First-principles data

With r2SCAN ΔSCF on r2SCAN+rVV10 geometries, we obtain for a surface C atom (bonded to 3 C, and to Hf of the adsorbate; 0.1 Å above the adsorbate-free surface's top heavy atom) beside reacted Hf(NMe2)4 (split into C8H23HfN4 (on C) and H (on C)) on bare (100) face of diamond, reconstructed 2×1 with symmetric dimers (surface coverage 0.99 nm⁻²) (remark: its lab check passed, but had no case like this; other products may be lower) a C 1s binding energy (referenced to the vacuum level of the adsorbate-free surface, calibrated to one measured line) of 288.82 eV, a C 1s binding energy shift relative to the substrate peak of -2.13 eV, an initial-state term of ΔE_B(C 1s) relative to the substrate line of -1.83 eV and a relaxation contribution to the C 1s chemical shift with respect to the substrate peak of -0.30 eV.